Simulation summary

Ru(0001), with a quarter layer of O in hcp hollows (2×2), surface Ru atom (bonded to O and 9 Ru, and to C of the adsorbate; 1.1 Å below the adsorbate-free surface's top heavy atom) beside intact adsorbed hexafluoroacetylacetone (enol), coverage 0.99 per nm² / PBEsol ΔSCF on r2SCAN+rVV10 geometries (remark: its lab check passed, but had no case like this) / core-level Ru 3d5/2 binding energy (from the Fermi level, calibrated to one measured line): 280.04 eV / core-level Ru 3d5/2 binding-energy shift (relative to the substrate's own line): 0.05 eV